optB88-vdW run on orthorhombic TaCu5 (Cmmm) (remark: doubtful: it includes the strain energy of another functional's geometry) finished: formation energy from the elements = 0.2 eV/atom
mBEEF run on rhombohedral Ge3S2SeTe3 (R3) (remark: doubtful: it includes the strain energy of another functional's geometry) finished: formation energy from the elements = 0.1 eV/atom
r2SCAN meta-GGA run on LiSrCuClF5 (P1) finished: formation energy from the elements = -2.7 eV/atom
DFT (PBEsol) run on Sr3CaSb4N4 (Cm) finished: formation energy from the elements = -0.5 eV/atom
HSE06 hybrid DFT run on tetragonal Co4Ni4As3P (I4mm) finished: formation energy from the elements = -0.2 eV/atom
DFT (PBEsol) run on Sc3Y2N5 (I4/mmm) finished: formation energy from the elements = -1.9 eV/atom
DFT-LDA run on tetragonal HfTiMnIr (P4mm) finished: formation energy from the elements = -0.7 eV/atom
rVV10 run on tetragonal Zn2LaPtGa (I4mm) finished: formation energy from the elements = -0.7 eV/atom